Simulation summary

Task: estimate the r²SCAN result for Pt_Li in ferroelectric LiTaO3 in R3c (remark: the spin is unsure).
Answer: on-site magnetic moment of Pt in the +6 charge state, integrated over the PAW sphere 0.65 μB, on-site magnetic moment of Pt in the +5 charge state, integrated over the PAW sphere 0.54 μB and on-site magnetic moment of Pt in the +4 charge state, integrated over the PAW sphere 0.34 μB